First-principles data

r2SCAN+rVV10 gives Na2UI6 (R-3) a mean Bader basin volume V_Bader of Na of 10.0 Å3, a mean Bader basin volume V_Bader of U of 21.8 Å3 and a mean Bader basin volume V_Bader of I of 52.1 Å3.
r2SCAN predicts that MnFe5 (Cm) has a μ_Mn of 3.51 μ_B.
r2SCAN+rVV10 predicts that Cs2AuICl6 (I4/mmm) has an average QTAIM charge of Cs of 0.90 e, an average QTAIM charge of Au of 0.54 e, an average QTAIM charge of I of 0.88 e and an average QTAIM charge of Cl of -0.54 e.
r2SCAN predicts that CoIrSn4 (P4/mmm) has a plasma frequency of 4.81 eV, a root-mean-square Fermi velocity of 6.48 ×10⁵ m/s, a ρ·λ of 14.4 ×10⁻¹⁶ Ω m², a min. plasma freq. of 4.11 eV, a largest principal plasma frequency of 5.13 eV and a ρλ product along the best axis of 13.0 ×10⁻¹⁶ Ω m².
r2SCAN predicts that Zr (zirconium) (P6_3/mmc) has a reflectance (λ = 450 nm) of 56 %, a reflectance (λ = 550 nm) of 55 %, a reflectance (λ = 633 nm) of 57 % and a reflectance (λ = 650 nm) of 58 %.
r2SCAN predicts that Hf4NiZn3 (P4/mmm) has an enthalpy of formation of -0.3 eV atom⁻¹.
r2SCAN gives Ca3Mg7In4 (C2/m) an unscreened Drude plasma energy of 3.66 eV, a smallest principal Drude plasma energy ħω_p of 3.24 eV, a position of the lowest plasmon resonance of 11.04 eV, a quasi-static Q_LSPR (−ε_1/ε_2) at 633 nm of 0.46, a solar absorptivity of the opaque material of 33 % and a luminous transmittance of a 10 nm thick film of 23 %.
r2SCAN gives CaZnGe (P4/nmm) an enthalpy of formation of -0.6 eV atom⁻¹.